Li2NiO2F (C2/m), temperature: 300, grain: 50; Boltzmann equation in r2SCAN+U (remark: without scattering by spins); mean lattice thermal conductivity at 300 K by the Boltzmann equation in r2SCAN+U 9.65 W/(m K); lattice thermal conductivity in its worst direction at 300 K by the Boltzmann equation in r2SCAN+U 3.97 W/(m K); ratio of the best direction's lattice thermal conductivity to the worst's at 300 K by the Boltzmann equation in r2SCAN+U 4.11; mean lattice thermal conductivity in r2SCAN+U at 300 K in grains of 50 nm 7.2 W/(m K)
TiSnO4 (P-421m), temperature: 300; Boltzmann equation in r2SCAN+U; mean lattice thermal conductivity at 300 K by the Boltzmann equation in r2SCAN+U 10.91 W/(m K); lattice thermal conductivity in its worst direction at 300 K by the Boltzmann equation in r2SCAN+U 10.63 W/(m K); ratio of the best direction's lattice thermal conductivity to the worst's at 300 K by the Boltzmann equation in r2SCAN+U 1.08; mean width of the phonons, as a share of their frequency, at 300 K by the Boltzmann equation in r2SCAN+U 2.40 %; share of the lattice thermal conductivity that is tunnelling between modes at 300 K by the Boltzmann equation in r2SCAN+U 5.45 %
MnSn2O6 (Pbcn), temperature: 300; Boltzmann equation in r2SCAN+U (remark: without scattering by spins); mean lattice thermal conductivity at 300 K by the Boltzmann equation in r2SCAN+U 16.99 W/(m K); lattice thermal conductivity in r2SCAN+U at 300 K in the worst direction 15.29 W/(m K); ratio of the lattice thermal conductivity in r2SCAN+U at 300 K in the best direction to that in the worst 1.24
Gd3CuO6 (P-1), temperature: 300, grain: 20; Boltzmann equation in r2SCAN+U (remark: without scattering by spins); mean lattice thermal conductivity at 300 K by the Boltzmann equation in r2SCAN+U 3.63 W/(m K); lattice thermal conductivity in its worst direction at 300 K by the Boltzmann equation in r2SCAN+U 3.13 W/(m K); ratio of the best direction's lattice thermal conductivity to the worst's at 300 K by the Boltzmann equation in r2SCAN+U 1.31; mean lattice thermal conductivity in r2SCAN+U at 300 K in grains of 20 nm 2.01 W/(m K)
GdBi3O4Cl4 (P4mm), temperature: 300; Boltzmann equation in r2SCAN+U+rVV10 (remark: without scattering by spins); mean lattice thermal conductivity at 300 K by the Boltzmann equation in r2SCAN+U 3.31 W/(m K); lattice thermal conductivity in r2SCAN+U with dispersion forces at 300 K in the worst direction 0.91 W/(m K); ratio of the best direction's lattice thermal conductivity to the worst's at 300 K by the Boltzmann equation in r2SCAN+U 4.97
Mg2VI6 (C2/m), temperature: 300; Boltzmann equation in r2SCAN+U+rVV10 (remark: without scattering by spins); mean lattice thermal conductivity at 300 K by the Boltzmann equation in r2SCAN+U 2.92 W/(m K); lattice thermal conductivity in its worst direction at 300 K by the Boltzmann equation in r2SCAN+U 0.62 W/(m K)
MnVSbO6 (P21/c), temperature: 300; Boltzmann equation in r2SCAN+U (remark: without scattering by spins); mean lattice thermal conductivity at 300 K by the Boltzmann equation in r2SCAN+U 5.69 W/(m K); lattice thermal conductivity in r2SCAN+U at 300 K in the worst direction 3.52 W/(m K); ratio of the lattice thermal conductivity in r2SCAN+U at 300 K in the best direction to that in the worst 2
Cr2O(PO4) (Pnma), temperature: 300, grain: 50; Boltzmann equation in r2SCAN+U (remark: without scattering by spins); mean lattice thermal conductivity at 300 K by the Boltzmann equation in r2SCAN+U 8.41 W/(m K); lattice thermal conductivity in its worst direction at 300 K by the Boltzmann equation in r2SCAN+U 6.81 W/(m K); ratio of the best direction's lattice thermal conductivity to the worst's at 300 K by the Boltzmann equation in r2SCAN+U 1.38; mean lattice thermal conductivity in r2SCAN+U at 300 K in grains of 50 nm 4.6 W/(m K)
CaV4O10 (P-1), temperature: 300; Boltzmann equation in r2SCAN+U (remark: without scattering by spins); mean lattice thermal conductivity at 300 K by the Boltzmann equation in r2SCAN+U 4.42 W/(m K); lattice thermal conductivity in r2SCAN+U at 300 K in the worst direction 2.36 W/(m K); ratio of the lattice thermal conductivity in r2SCAN+U at 300 K in the best direction to that in the worst 2.54
Dy2NiPtO6 (P21/c), temperature: 300; Boltzmann equation in r2SCAN+U (remark: without scattering by spins); mean lattice thermal conductivity at 300 K by the Boltzmann equation in r2SCAN+U 4.50 W/(m K); lattice thermal conductivity in its worst direction at 300 K by the Boltzmann equation in r2SCAN+U 3.68 W/(m K)
MgNi2F6 (P42/mnm), temperature: 300, grain: 20; Boltzmann equation in r2SCAN+U (remark: without scattering by spins); mean lattice thermal conductivity at 300 K by the Boltzmann equation in r2SCAN+U 14.27 W/(m K); lattice thermal conductivity in its worst direction at 300 K by the Boltzmann equation in r2SCAN+U 12.61 W/(m K); ratio of the best direction's lattice thermal conductivity to the worst's at 300 K by the Boltzmann equation in r2SCAN+U 1.40; mean lattice thermal conductivity in r2SCAN+U at 300 K in grains of 20 nm 6.32 W/(m K)
CuNiMnO4 (P4322), temperature: 300, grain: 20; Boltzmann equation in r2SCAN+U (remark: without scattering by spins); mean lattice thermal conductivity at 300 K by the Boltzmann equation in r2SCAN+U 5.58 W/(m K); lattice thermal conductivity in its worst direction at 300 K by the Boltzmann equation in r2SCAN+U 4.60 W/(m K); ratio of the best direction's lattice thermal conductivity to the worst's at 300 K by the Boltzmann equation in r2SCAN+U 1.64; mean lattice thermal conductivity in r2SCAN+U at 300 K in grains of 20 nm 2.55 W/(m K)
NiO (Fm-3m), temperature: 300; Boltzmann equation in r2SCAN+U (remark: without scattering by spins); mean lattice thermal conductivity at 300 K by the Boltzmann equation in r2SCAN+U 42.02 W/(m K); lattice thermal conductivity in r2SCAN+U at 300 K in the worst direction 42 W/(m K); ratio of the best direction's lattice thermal conductivity to the worst's at 300 K by the Boltzmann equation in r2SCAN+U 1.00 [measured: thermal conductivity = 45 W/(m K) (298 K)]
Ti2VO4 (C2/m), temperature: 300; Boltzmann equation in r2SCAN+U (remark: without scattering by spins); mean lattice thermal conductivity at 300 K by the Boltzmann equation in r2SCAN+U 18.97 W/(m K); lattice thermal conductivity in r2SCAN+U at 300 K in the worst direction 13.91 W/(m K); ratio of the lattice thermal conductivity in r2SCAN+U at 300 K in the best direction to that in the worst 1.59
LaMoO3 (Pnma), temperature: 300, grain: 50; Boltzmann equation in r2SCAN+U (remark: without scattering by spins); mean lattice thermal conductivity at 300 K by the Boltzmann equation in r2SCAN+U 5.24 W/(m K); lattice thermal conductivity in its worst direction at 300 K by the Boltzmann equation in r2SCAN+U 5.02 W/(m K); ratio of the best direction's lattice thermal conductivity to the worst's at 300 K by the Boltzmann equation in r2SCAN+U 1.08; mean lattice thermal conductivity in r2SCAN+U at 300 K in grains of 50 nm 3.0 W/(m K)
NiAsO3 (P21/c), temperature: 300; Boltzmann equation in r2SCAN+U (remark: without scattering by spins); mean lattice thermal conductivity at 300 K by the Boltzmann equation in r2SCAN+U 1.11 W/(m K); lattice thermal conductivity in its worst direction at 300 K by the Boltzmann equation in r2SCAN+U 0.84 W/(m K); ratio of the best direction's lattice thermal conductivity to the worst's at 300 K by the Boltzmann equation in r2SCAN+U 1.61
O'3-NaNiO2, temperature: 300; Boltzmann equation in r2SCAN+U (remark: without scattering by spins); mean lattice thermal conductivity at 300 K by the Boltzmann equation in r2SCAN+U 17.05 W/(m K); lattice thermal conductivity in its worst direction at 300 K by the Boltzmann equation in r2SCAN+U 8.30 W/(m K); ratio of the best direction's lattice thermal conductivity to the worst's at 300 K by the Boltzmann equation in r2SCAN+U 3.57
BaSr2Y2Cu2PtO10 (C2/m), temperature: 300, grain: 50; Boltzmann equation in r2SCAN+U (remark: without scattering by spins); mean lattice thermal conductivity at 300 K by the Boltzmann equation in r2SCAN+U 1.57 W/(m K); lattice thermal conductivity in its worst direction at 300 K by the Boltzmann equation in r2SCAN+U 1.29 W/(m K); ratio of the best direction's lattice thermal conductivity to the worst's at 300 K by the Boltzmann equation in r2SCAN+U 1.33; mean lattice thermal conductivity in r2SCAN+U at 300 K in grains of 50 nm 1.4 W/(m K)